{"formula": "Mo3C2", "sg": "P63/mmc", "measured": "Mo3C2 (phase not stated): formation enthalpy -64 kJ/mol", "xc": "SCAN", "remark": "doubtful: it includes the strain energy of another functional's geometry", "formation energy per atom [eV atom⁻¹]": 0.18}
{"formula": "MgZn2O3", "sg": "C2/m", "case": "uniaxial strain ε = +1.6% along [100]", "xc": "PBE", "directional harmonic mean hole mass ⟨1/mh*⟩⁻¹ [mₑ]": 1.249}